First-principles data

In₄Al₂AsBi₅ (P3m1), on the lattice of In4Al2AsSb5; PET-MAD-S 1.6 (machine-learned potential); lowest optical phonon at the zone centre (negative if imaginary) 18.44 cm⁻¹
strontium magnesium oxide (Sr₅MgO₆) (C2/m), +2% biaxial strain in the (100) plane; DFT (PBEsol); lowest optical phonon at the zone centre (negative if imaginary) -107.7 cm⁻¹; mean electronic relative permittivity 3.886; long-wavelength refractive index (mean over directions) 1.971